At the DFT (PBEsol) level, perovskite CaTiO3 with 1 substitutional Y_Ti and 1 interstitial H in 8 formula units (most stable configuration found, fully relaxed, P1 symmetry, pseudocubic a ≤ b ≤ c) (remark: the same calculation in PBEsol on the r2SCAN+rVV10 structure missed its lab check) shows an electronic contribution to the permittivity along a of 5.48, a high-frequency relative permittivity ε_∞ in the b direction of 5.38 and a high-frequency dielectric constant along c of 5.30. According to rev-vdW-DF2, the band of the bend of SiH bonded to three Si (2 modes per cell) at the reacting site before the step H* + H* → H2(g) (at neighbouring atoms of two dimers in one row (Si-H and Ge-H)) on Si(001)-2×1 without spectator adsorbates (2.4 nm² surface cell) has a mean harmonic wavenumber weighted by IR intensity of 592 cm⁻¹.